Computed values

With r2SCAN+rVV10, we obtain for Ag2HgSnS4 (Pmn21) a modulus of rigidity of 12.2 GPa, an E of 34.3 GPa, a ν of 0.40, a density of 5.67 g/cm³, a bulk modulus of 58.3 GPa and a universal elastic anisotropy (AU) of 0.43. In the lab, Ag2HgSnS4 (orthorhombic) shows a density of 5.774 g/cm³ (calculated from lattice parameters, X-ray).